First-principles data

Formula; System; Method; Remark; Free-surface segregation energy from a substitutional site in bulk CoSi2 (negative if bound) (solute on the TaN fracture surface) [eV]
Cl_Si at the CoSi2(111) (Si-terminated)/TaN(0001) (WC-type, Ta-terminated) coincidence interface; one solute atom per 0.86 nm², matched at 7:12 surface cells, rotated by 10.9°, TaN strained by -2.2% and -2.2%; r2SCAN; "not checked against measurements; an idealized interface, with no sites tried inside the TaN; the conductor would break within itself first"; -4.81